Computed values

| compound | space group | method | remark | ΔE_mix vs. Fmm2 Ag2CdSiS2Se2 and Fmm2 Ag2CdGeS2Se2 [meV atom⁻¹] |
|---|---|---|---|---|
| Ag4Cd2SiGeS4Se4 | Amm2, orthorhombic | PBEsol+D3 | doubtful: it includes the strain energy of another functional's geometry | 0.614 |